| formula | system | functional | remark | insertion energy (from the gas phase, negative when bound) [eV] | zero-point energy correction to the solution energy [eV] |
|---|---|---|---|---|---|
| densified glassy SiO2 | one He atom, lowest-energy interstitial site of one cell, centre 2.64 Å from the nearest pristine host atom, shortest contact with the host He···O 2.68 Å | r2SCAN+rVV10 | not checked against measurements; the glass is a bond-switching model | 0.00 | 0.03 |